Calculated properties

Crystal	Symmetry	Theory	Result
double perovskite LiLa2ReO6	-	r²SCAN shifted to the HSE06 gap	index of refraction at 46° to the a-axis for a wavelength of 589 nm 1.75; n(589 nm) at 20° from c 1.87; refractive index for 589 nm light polarised at an angle of 39° to the b-axis 2.42
K2HgTiS4	I-4	r²SCAN+rVV10	energy separation ΔE to the next valence band 0.31 eV
In7GeIrO8	No. 216	r²SCAN	energy separation ΔE to the next valence band 0.00 eV
VMo2	No. 63	r²SCAN	PDOS(EF) of vanadium 3d orbitals per eV per atom of V 0.54; PDOS(EF) of molybdenum 4d orbitals per eV per atom of Mo 0.29
CaMg3Au4	No. 123	r²SCAN	g(EF) 0.31 per eV per atom
RbAgCrO4	No. 159	r²SCAN with spin–orbit coupling	spin splitting of the valence band 1 meV; SOC-induced conduction-band spin splitting 1 meV
C20H28N2O4	No. 2	r²SCAN+rVV10	energy separation ΔE to the next valence band 0.30 eV
NaLaGa4	No. 187	r²SCAN	mean atomic volume 21.2 Å^3/atom